{"formula": "VCl3 (2L)", "xc": "r2SCAN+rVV10", "remark": "this method failed a lab check: normal stiffness", "normal stiffness [GPa/nm]": 51.3}
{"formula": "Cd2SeTe(110)/Mo interface", "xc": "r²SCAN", "interface energy per unit area [J/m2]": 1.27}
{"formula": "F-43m ZnS(110) on P42/mnm MgF2(110)", "xc": "r2SCAN+rVV10", "W_sep [J/m2]": 0.292, "closest atomic contact across the interface [angstrom]": 2.15, "interfacial dipole energy [eV]": -0.0356}
{"formula": "Cc Ga2Se3(010) on Fd-3m Si(110)", "xc": "r2SCAN+rVV10", "W_sep [J/m2]": 1.77, "closest atomic contact across the interface [angstrom]": 2.38, "interfacial dipole energy [eV]": -0.781}
{"formula": "Fm-3m Ag(111) on P21/c La2Si2O7(001)", "xc": "r2SCAN+rVV10", "closest atomic contact across the interface [angstrom]": 2.32, "interfacial dipole energy [eV]": 0.354}
{"formula": "P21/c MoO2(10-1) deposited on Pnma SnSe(100), lattice match 2", "xc": "r2SCAN+rVV10", "closest atomic contact across the interface [angstrom]": 2.68, "interfacial dipole energy [eV]": 1.33}
{"formula": "C2/c Y2GeO5(20-1) deposited on F-43m ZnS(110)", "xc": "r2SCAN+rVV10", "W_sep [J/m2]": 0.689, "closest atomic contact across the interface [angstrom]": 1.88, "interfacial dipole energy [eV]": -0.761}
{"formula": "GaAsSb (50% Sb)/InAlAs (50% In) heterojunction (substrate: In0.375Al0.625As(001))", "xc": "HSE06+SOC", "conduction-band offset (In0.5Al0.5As minus GaAs0.5Sb0.5) [eV]": -0.0199, "valence-band offset (GaAs0.5Sb0.5 minus In0.5Al0.5As) [eV]": 0.700, "calculated band gap Eg of GaAs0.5Sb0.5 [eV]": 0.788, "calculated band gap Eg of In0.5Al0.5As [eV]": 1.47}